We ran HSE06 ΔSCF on r2SCAN+rVV10 geometries on a surface Hf atom (bonded to 6 O, and to S of the adsorbate; 1.1 Å below the adsorbate-free surface's top heavy atom) beside intact adsorbed H2S on surface-hydroxylated m-HfO2(001) (7.6 OH_br/nm²) (surface concentration Γ = 0.95 nm⁻²) (remark: its lab check passed, but had no case like this; its calibration, in a metal, may not carry over; less sure for a transition metal in a compound) and found that its EB(Hf 4f7/2) (adsorbate-free surface E_vac = 0, calibrated to one experimental line) is 21.38 eV.